pyrite-type MgTe<sub>2</sub> / PET-OMAD-S (machine-learned potential) / shear modulus (Hill average) 23.85 GPa / Young's modulus (Hill average) 59.98 GPa / elastic constant C11 72.98 GPa / elastic constant C12 25.28 GPa / elastic constant C44 23.86 GPa / highest zone-centre vibration of the computed cell 226.8 cm⁻¹
ScGaAl<sub>2</sub>N<sub>4</sub> in Cmmm / PET-OMat-S (machine-learned potential) / shear modulus (Hill average) 138.5 GPa / Young's modulus (Hill average) 345.6 GPa / Poisson's ratio (Hill average) 0.248 / longitudinal speed of sound in a polycrystal 9.231 km/s / transverse speed of sound in a polycrystal 5.346 km/s / elastic Debye temperature 830.5 K
SnGeAs2Se2 in Pnna / PET-OMat-S+D3(BJ) (machine-learned potential) / shear modulus (Hill average) 14.89 GPa / Young's modulus (Hill average) 37.85 GPa / highest zone-centre vibration of the computed cell 295.7 cm⁻¹ / energy of mixing from GeAsSe and SnAsSe in the Pnna structure 4.999 meV/atom / Poisson's ratio (Hill average) 0.271
Sr<sub>4</sub>GeSe<sub>5</sub> in I4 / PET-OMAD-S (machine-learned potential) / shear modulus (Hill average) 25.00 GPa / Young's modulus (Hill average) 62.75 GPa / elastic constant C11 95.45 GPa / elastic constant C12 22.26 GPa / elastic constant C13 13.19 GPa / elastic constant C33 96.03 GPa